[r2SCAN shifted to the HSE06 gap] rhombohedral GdB6O12H3 (R3c, no. 161): refractive index at 589 nm (E ⊥ c) = 1.56, refractive index at 589 nm for light polarized along c = 1.58
[r2SCAN shifted to the HSE06 gap] Rb2Cr2UO10 (P-1): RI at 589 nm (vibration direction 32° from b) = 1.88, refractive index at 589 nm in a direction 40° from the a axis = 1.94, refractive index at 589 nm for light polarized along c = 1.97
[r2SCAN+rVV10 shifted to the HSE06 gap] monoclinic UScS4 (C2/m, no. 12): n (λ = 589 nm, E nearly ⊥ bc) = 2.43, index of refraction along b at a wavelength of 589 nm = 2.88, refractive index at 589 nm at 5° to the c axis = 3.04
[r2SCAN+rVV10 shifted to the HSE06 gap] C16H10F4O2S2 (C2/c): refractive index at 589 nm at 25° to the c axis = 1.65, index of refraction along b at a wavelength of 589 nm = 1.86, refractive index at 589 nm in a direction 46° from the a axis = 2.29
[r2SCAN+rVV10 shifted to the HSE06 gap] rhombohedral Sn3EuI8 (R-3m, no. 166): refractive index at 589 nm (E ⊥ c) = 2.42, refractive index at 589 nm for light polarized along c = 2.33
[r2SCAN+rVV10 shifted to the HSE06 gap] monoclinic Ce2LaNa3Se6 (C2/m, no. 12): refractive index at 589 nm normal to the ab plane = 2.14, index of refraction along b at a wavelength of 589 nm = 2.27, na(589 nm) = 2.27
[r2SCAN shifted to the HSE06 gap] CaBeB2O5 (P21/c): index of refraction along b at a wavelength of 589 nm = 1.68, refractive index at 589 nm normal to the ab plane = 1.69, na(589 nm) = 1.70
[r2SCAN shifted to the HSE06 gap] type-IV clathrate Si: refractive index at 589 nm (E ⊥ c) = 3.47, refractive index at 589 nm for light polarized along c = 3.42; vs experiment: Si (Fd-3m): refractive index = 3.42 (at 4000 nm), refractive index = 3.5 (at 1300 nm)
[r2SCAN+U shifted to the HSE06 gap] CsCoRhF6 (Imma): na(589 nm) = 1.69, index of refraction along b at a wavelength of 589 nm = 1.77, refractive index at 589 nm for light polarized along c = 1.71
[r2SCAN shifted to the HSE06 gap] monoclinic Al2La4O9 (P21/c, no. 14): refractive index at 589 nm for light polarized along c = 1.88, index of refraction along b at a wavelength of 589 nm = 1.88, index of refraction for 589 nm light polarized perpendicular to the bc-plane = 1.89
[r2SCAN+rVV10 shifted to the HSE06 gap] orthorhombic La3NSe3 (Pnma, no. 62): na(589 nm) = 2.91, index of refraction along b at a wavelength of 589 nm = 2.86, refractive index at 589 nm for light polarized along c = 2.90
[r2SCAN+rVV10 shifted to the HSE06 gap] Tl2CS3 (C2/c): refractive index at 589 nm in a direction 25° from the a axis = 2.71, refractive index at 589 nm at 53° to the c axis = 3.29, index of refraction along b at a wavelength of 589 nm = 3.30
[r2SCAN shifted to the HSE06 gap] monoclinic CuSrKH4 (P21/m, no. 11): refractive index at 589 nm for light polarized nearly perpendicular to the ab plane = 1.91, index of refraction along b at a wavelength of 589 nm = 1.95, refractive index at 589 nm in a direction 5° from the a axis = 1.97
[r2SCAN+U shifted to the HSE06 gap] triclinic MnAgPO4 (P-1, no. 2): refractive index at 589 nm at 15° to the c axis = 1.83, RI at 589 nm (vibration direction 36° from b) = 1.83, refractive index at 589 nm in a direction 12° from the a axis = 1.85
[r2SCAN+rVV10 shifted to the HSE06 gap] monoclinic LaAtBr2 (P21/m, no. 11): na(589 nm) = 2.23, index of refraction along b at a wavelength of 589 nm = 2.33, refractive index at 589 nm normal to the ab plane = 2.33
[r2SCAN shifted to the HSE06 gap] rhombohedral PaInCd2O6 (R3, no. 146): refractive index at 589 nm (E ⊥ c) = 2.11, refractive index at 589 nm for light polarized along c = 2.07